DFT results

MgZrPd (space group P31m), neutral B interstitial, 27-atom cell | SCAN+rVV10 (remark: doubtful: the average over energy may be far from the value at the Fermi level itself, and can even change the other way) | density of electronic states g(E) within roughly 0.4 eV on either side of the Fermi level 0.708 states/eV per atom
MgZrRh (space group P4/nmm), Pb-for-Mg substitution (Pb_Mg), substitution level 1/18 | r2SCAN+SOC | density of electronic states g(E) within roughly 0.4 eV on either side of the Fermi level 0.567 states/eV per atom
TaNb2ReS8 (space group Imm2) | DFT-r2SCAN | density of electronic states g(E) within roughly 0.4 eV on either side of the Fermi level 0.378 states/eV per atom
Ca3Cu6As3SbP2 (space group P31m) | vdW-DF3-opt1 | density of electronic states g(E) within roughly 0.4 eV on either side of the Fermi level 0.612 states/eV per atom
Mg6FeO8 (space group Fm-3m) | DFT-r2SCAN | density of electronic states g(E) within roughly 0.4 eV on either side of the Fermi level 0.106 states/eV per atom | spin polarization near the Fermi level 39.11 % | highest spin magnetic moment among all atomic sites 3.305 μ_B
hP12-WB2 (space group P63/mmc), Ir substituting for W, 1 in 16 | DFT (LDA) | density of electronic states g(E) within roughly 0.4 eV on either side of the Fermi level 0.277 states/eV per atom
TaSiC2 (space group Cm), P substituting for C (site 5 of 8), 1 in 24 | DFT-HSE06 | density of electronic states g(E) within roughly 0.4 eV on either side of the Fermi level 0.234 states/eV per atom
Ag3SF2 (space group C2/m), Se-for-S substitution (Se_S), substitution level 1/5 | DFT-HSE06 | density of electronic states g(E) within roughly 0.4 eV on either side of the Fermi level 0.180 states/eV per atom